CrB-type HfNi by r²SCAN → volume 16.0 Å³/atom
LiHg2GaS4 [I-4] by r2SCAN+rVV10 → shear modulus 19 GPa, Young's modulus 51 GPa
Cu2V6O15 [P-1] by r2SCAN+DMFT at 600 K → magnetic ions' share of the states at the poorer edge of the gap by DMFT, taken as 0 if there is no gap or a wide band sets it 0.00 %
HfNb2C3 [P-3m1] by PBEsol+DMFT at 600 K with a fixed double counting → magnetic ions' share of the states at the poorer edge of the gap by DMFT, taken as 0 if there is no gap or a wide band sets it 0.00 %